Task: estimate the rev-vdW-DF2 result for C15 CaPt<sub>2</sub> [Fd-3m].
Answer: electronic DOS in a window of about ±0.2 eV centered on the Fermi energy 0.707 states/eV per atom